According to MACE-MPA-0 (machine-learned potential), rhombohedral CoSr2Ge [R3m] (keeping the Sr2IrGe lattice) has an elastic constant C44 of 6.21 GPa and a Poisson's ratio (Hill average) of 0.238.
At the rev-vdW-DF2 level, monoclinic SnTeS4 [P2/m] ([100], [010] shear strain component = +3%) (remark: doubtful) shows a hole mass (harmonic mean over directions) of 0.520 m_e.
According to DFT-HSE06, orthorhombic Au2U [Cmcm] (remark: doubtful) has a formation energy of -0.52 eV per atom.
At the DFT-r2SCAN level, tetragonal Al3RhPt2 [P4/mmm] shows a density of 11.34 g/cm³, a mean distance to the nearest neighbour of 2.623 Å and a mean distance from the Pt site to its 8 nearest neighbours of 2.664 Å.
According to GW (G0W0@r²SCAN), C2H4Sb4 [Cc] (at 1.5 GPa) has a calculated band gap of 0.61 eV.
At the DFT-PBEsol level, hexagonal Ag2YSb [P6_3/mmc] shows a formation energy of -0.46 eV per atom.
According to rev-vdW-DF2, Mo3WO12 [Cm] (+2% biaxial strain in the (001) plane) has a calculated band gap of 1.83 eV.
At the PET-OMAD-S (machine-learned potential) level, orthorhombic In2Cu5ZnCa4 [Amm2] shows a shear modulus (Hill average) of 26.56 GPa, a Young's modulus (Hill average) of 69.52 GPa, a Poisson's ratio (Hill average) of 0.309, a longitudinal speed of sound in a polycrystal of 4.131 km/s, a transverse speed of sound in a polycrystal of 2.173 km/s and an elastic Debye temperature of 271.0 K.